Simulation summary

r2SCAN+rVV10//rev-vdW-DF2 gives Rh(cyclo[C(CHCH3)CHCHCHCH])(cod) adsorbed on Rh(111) (cod: 1,5-cyclooctadiene) (remark: the same calculation in rev-vdW-DF2 missed its lab check; some starts fell apart, so it may be short-lived; the slab's lower magnetic state isn't used) a reaction energy of formation from solid rhodium, gaseous CH4 and gaseous H2 of 13.43 eV. HISS gives F on O's site in amorphous InGaZnO4 (at an O site originally bonded to Ga at 1.85 Å, Zn at 2.05 Å, In at 2.16 Å, In at 2.55 Å, Fermi level at the conduction band minimum, against ½F2 and ½O2) (remark: a learned potential made the glass; not checked against measurements; one site in one model) a defect formation energy, q = +1 of -0.52 eV and a defect formation energy, q = -1 of 0.49 eV.